Computed values

r2SCAN gives a Zn atom (with a share of the trapped electrons; neighbours O at 1.96, 2.04 and 2.07 Å; nearest metal Zn at 2.36 Å; 3.18 Å from the defect) at interstitial H (charge -1; as a hydroxyl; nearest metals Zn at 2.3 Å, In at 2.5 Å, Ga at 2.8 Å, In at 3.0 Å and Zn at 3.2 Å) in amorphous In-Ga-Zn oxide (In:Ga:Zn = 5:1:6) (remark: a learned potential made the glass; it may ionize in a larger cell; metals trap two of the electrons, and in HSE06 such forms are almost never as stable as charge +1; includes a lasting rearrangement of the glass) a change in s-orbital occupation in the atomic sphere relative to the same atom in the defect-free structure of 0.09. optB88-vdW//rev-vdW-DF2 predicts that SiH₃OCH(CH₃)₂ on the mixed silicon/titanium-terminated Ti₅Si₃ (0001) surface (remark: the same calculation in rev-vdW-DF2 missed its lab check on binding energies; the program warned about an electronic state) has a ΔG of adsorption at 200 °C and a pressure of 10 Pa, harmonic adsorbate model of -1.49 eV, a ΔG of adsorption at 300 °C and a pressure of 10 Pa, harmonic adsorbate model of -1.19 eV and a ΔG of adsorption at 400 °C and a pressure of 10 Pa, harmonic adsorbate model of -0.89 eV. ωB97M-V//ωB97X-D3(BJ) gives the gas-phase protolysis Ru(C2H5)Cp(CO)2 + PH3 → Ru(PH2)Cp(CO)2 + C2H6 an Eckart tunneling correction factor for the highest transition state at 100 °C of 1.8, an Eckart tunneling correction factor for the highest transition state at 200 °C of 1.4, an Eckart tunneling correction factor for the highest transition state at 300 °C of 1.3 and an Eckart tunneling correction factor for the highest transition state at 400 °C of 1.2. r²SCAN+rVV10 on r²SCAN geometries predicts that brittle cleavage along a (0001) sheet of Nb solutes occupying Ru lattice sites in Ru [P6₃/mmc, #194] (niobium sheet concentration 3.95/nm², equivalent to 1 in every 4 primitive planar cells, neutral supercell, split at an interlayer distance of 2.13 Å) (remark: not checked against measurements) has an energy per unit cross-sectional area to cleave into two relaxed surfaces of 6.39 J/m^2.